Experiment gives ZrO2 (phase not stated) a refractive index of 2.2 (average index). According to G0W0+BSE, rutile-type zirconia has a binding energy of the lowest direct exciton of 0.478 eV and a refractive index at 589 nm with excitons of 2.166.
At the HSE06+BSE level, ScAlN$_{2}$ [P3m1] (biaxially strained by +2% in the (11$\bar{2}$0) plane, cell otherwise fixed) shows a binding energy of the lowest direct exciton of 0.322 eV, an energy of the lowest bright exciton of 3.956 eV and a refractive index at 589 nm with excitons of 2.553.
According to HSE06+BSE, BSiAsN4 [R3] has a binding energy of the lowest direct exciton of 1.098 eV, an energy of the lowest bright exciton of 4.561 eV and a refractive index at 589 nm with excitons of 2.033.
At the HSE06+BSE level, xenon difluoride (XeF$_{2}$) [I4/mmm] shows a binding energy of the lowest direct exciton of 3.503 eV and an energy of the lowest bright exciton of 2.756 eV.